First-principles data

Within RPBE, Pt(Ni) in dinickel silicide [Pnma] (Ni (4c), 1NN: Si, 2.29 Å) (remark: not checked against measurements) is found to have a formation energy relative to that of Pt's most stable site (extreme Ni-rich limit, where a native defect costs no energy) of 0.05 eV, a formation energy relative to that of Pt's most stable site (extreme Si-rich limit, where a native defect costs no energy) of 0.05 eV and a formation energy relative to that of Pt's most stable site (chemical potentials midway between their two extremes) of 0.05 eV.
Within scalar-relativistic ωB97M-V, the aluminum–arsenic neutral-atom pair in isolation (lowest-energy state found, with respect to the isolated atoms) (remark: not checked against measurements) is found to have an interaction energy (0.2 Å apart) of 8194.3 eV, an interaction energy (0.25 Å apart) of 5139.6 eV, an interaction energy (0.3 Å apart) of 3359.9 eV, an interaction energy (0.35 Å apart) of 2271.6 eV, an interaction energy (0.4 Å apart) of 1591.0 eV and an interaction energy (0.45 Å apart) of 1154.2 eV.
A Ga atom (bonded to 4 O; 3.95 Å from the defect) at an O vacancy (charge 0; the missing O was bonded to 1 In and 2 Ga; nearest metals Ga at 1.6 Å, Ga at 1.7 Å, In at 2.0 Å, Ga at 3.0 Å and Ga at 3.3 Å) in amorphous In-Ga-Zn oxide (In:Ga:Zn = 1:4:1) was studied in r²SCAN (remark: not checked against measurements; a learned potential made the glass; with the core hole its sign may differ), where its initial-state Ga 1s binding-energy shift (relative to its element's mean in the defect-free film) equals 0.24 eV and its initial-state Ga 1s binding-energy shift (relative to the same atom without the defect) equals -0.01 eV.
the gas-phase dissociative ionization e⁻ + Se(OEt)2 → Se(OEt) + OEt⁺ (rearranged) + 2 e⁻ was studied in CCSD(T)//ωB97X-D3(BJ) (remark: not checked against measurements), where its thermochemical threshold energy at 0 K equals 8.83 eV.